At the Boltzmann equation in PET-MAD, on a structure that the potential relaxed and DFT didn't level, AgLaOI₂ in P4/nmm (temperature: 300) shows a mean lattice thermal conductivity at 300 K by the Boltzmann equation in a learned potential of 1.27 W/(m K), a lattice thermal conductivity in its best direction at 300 K by the Boltzmann equation in a learned potential of 1.80 W/(m K), a mean lattice thermal conductivity with one isotope of each element at 300 K by the Boltzmann equation in a learned potential of 1.27 W/(m K), a mean width of the phonons, as a share of their frequency, at 300 K by the Boltzmann equation in a learned potential of 7.9 %, a share of the lattice thermal conductivity that is tunnelling between modes at 300 K by the Boltzmann equation in a learned potential of 6 % and a share of the heat-carrying phonons' scattering that is by four-phonon collisions at 300 K by the Boltzmann equation in a learned potential of 14 %.
At the Boltzmann equation in PET-OMAD, on a structure that the potential relaxed and DFT didn't level, arsenopyrite-type RuSbS (temperature: 300) shows a mean lattice thermal conductivity at 300 K by the Boltzmann equation in a learned potential of 21.33 W/(m K), a lattice thermal conductivity in its best direction at 300 K by the Boltzmann equation in a learned potential of 22.10 W/(m K), a lattice thermal conductivity in its worst direction at 300 K by the Boltzmann equation in a learned potential of 20.45 W/(m K), a ratio of the best direction's lattice thermal conductivity to the worst's at 300 K by the Boltzmann equation in a learned potential of 1.08, a mean lattice thermal conductivity with one isotope of each element at 300 K by the Boltzmann equation in a learned potential of 21.95 W/(m K) and a mean width of the phonons, as a share of their frequency, at 300 K by the Boltzmann equation in a learned potential of 0.4 %.
At the Boltzmann equation in PET-MAD, on a structure that the potential relaxed and DFT didn't level, hydrophilite (calcium dichloride) (temperature: 300) shows a mean lattice thermal conductivity at 300 K by the Boltzmann equation in a learned potential of 2.07 W/(m K), a lattice thermal conductivity in its best direction at 300 K by the Boltzmann equation in a learned potential of 2.24 W/(m K), a lattice thermal conductivity in its worst direction at 300 K by the Boltzmann equation in a learned potential of 1.82 W/(m K), a ratio of the best direction's lattice thermal conductivity to the worst's at 300 K by the Boltzmann equation in a learned potential of 1.23, a mean lattice thermal conductivity with one isotope of each element at 300 K by the Boltzmann equation in a learned potential of 2.09 W/(m K) and a mean width of the phonons, as a share of their frequency, at 300 K by the Boltzmann equation in a learned potential of 4.2 %. Experiment gives CaCl2 (Pnnm) a thermal conductivity of 0.04 W/(cm K).
At the Boltzmann equation in PET-MAD, on a structure that the potential relaxed and DFT didn't level, CdPdF4 in C2/m (temperature: 300) shows a mean lattice thermal conductivity at 300 K by the Boltzmann equation in a learned potential of 2.54 W/(m K), a lattice thermal conductivity in its best direction at 300 K by the Boltzmann equation in a learned potential of 3.27 W/(m K), a lattice thermal conductivity in its worst direction at 300 K by the Boltzmann equation in a learned potential of 1.70 W/(m K), a ratio of the best direction's lattice thermal conductivity to the worst's at 300 K by the Boltzmann equation in a learned potential of 1.92, a mean lattice thermal conductivity with one isotope of each element at 300 K by the Boltzmann equation in a learned potential of 2.55 W/(m K) and a mean width of the phonons, as a share of their frequency, at 300 K by the Boltzmann equation in a learned potential of 7.1 %.